DFT results

- Nb2GaC [R3m], neutral Ga vacancy, 28-atom cell: r²SCAN average outward breathing displacement of the defect's nearest neighbours -0.035 Å, max. displacement of host atoms 0.102 Å
- rhombohedral ZrS$_2$ [R$\bar{3}$m, No. 166]: vdW-DF3-opt1 E$_f$ -1.71 eV per atom; vs expt.: ZrS2 (P-3m1): formation enthalpy = -135.3 kcal/mol, or -1.956 eV/atom (298 K)